Q: What does HSE06 give for neutral hydrogen at an interstitial site in AgCo<sub>4</sub>Nb [F-43m] (24 atoms per supercell)?
A: The net spin moment of the cell is 23.89 μB and the largest spin moment on one atom is 2.112 μB.

Task: estimate the r2SCAN result for NiZrGe [Pnma].
Answer: energy of formation -0.83 eV per atom